We ran DFT-HSE06 on F on O's site in Ca3SiO [Pnma] (remark: further charges may be stable) and found that its (+/0) level relative to the valence band maximum is 0.61 eV and its (+/0) level's depth below the conduction band minimum is 0.00 eV.

We ran DFT-r2SCAN on β-Ge3N4 and found that its calculated smallest valence-to-conduction band separation at the same k-point is 2.67 eV.